Calculated properties

formula, symmetry, system, theory, remark, result
In5Al2Sb7, Imm2, -, PBEsol, -, calculated energy separation between the highest filled and lowest empty states 0.078 eV
Cs1 F6 Ge1 Li1, C2, -, r2SCAN, -, unit-cell edge length a 5.136 Å; unit-cell parameter b 8.910 Å; cell length c 6.518 Å; mass density 3.635 g/cm³; average nearest-neighbor distance ⟨dNN⟩ 1.963 Å; Li–neighbour distance averaged over the 6 closest atoms 2.026 Å
Co1 Ni2 Sn4, R3̄m, "Fe on the Ni site, 1-in-8 replacement", PBEsol, -, unit-cell edge length a 4.057 Å; cell length c 26.41 Å; ⟨d⟩ from the doped site to its 8 NNs 2.625 Å; volume change per atom 0.253 %
Fr2RbLuF6, Fm-3m, -, PBEsol, -, bulk modulus B 32 GPa
B4 Co2 Ti1, Immm, "neutral vacancy on the B sublattice (3-fold site), 35 atoms per supercell", r²SCAN+rVV10, -, DOS within ~0.4 eV of EF 0.496 states/eV per atom
Hf6 P1 Si2, P31m, "neutral vacancy on the Si sublattice, pure-element reservoirs, 54-atom supercell", PET-OMat-S (machine-learned potential), -, ΔEf 3.26 eV
Ti4TaRu3Cu2, R3m, "(11-20) surface, 4.3 Å film", PBEsol, -, specific surface energy 2.17 J m-2
Ag1 La1 S1 Sr1 Te2, Cmcm, "(010)-oriented surface, slab thickness = 14.4 Å", HISS, -, ionization potential 4.38 eV
Mg3Ga13, Amm2, "neutral Ga vacancy (site 1 of 7), 32-atom cell", r2SCAN, -, mean radial displacement of the defect's first coordination shell (positive outward) -0.128 Å; maximum change in position of a host atom 0.432 Å
Co4 Cu3 Ni1, R3̄m, "Mn on the Co site (next to 6 Co and 6 Cu), 1-in-16 replacement", PBEsol, -, DOS within ~0.4 eV of EF 1.086 states/eV per atom; spin polarization around the Fermi energy -59.64 %; largest local spin magnetic moment μ_spin 3.015 μ_B
Co1 Ni1 Si2 V2, R3̄m, -, PET-OMat-S (machine-learned potential), doubtful: it relaxed to a cell whose proportions differ from the given one's by over 8%, bulk modulus B 163 GPa
potassium manganese trichloride, P2₁/m, "(010)-oriented surface, slab thickness = 7.8 Å", EV93, not the ground state, ionization potential 5.48 eV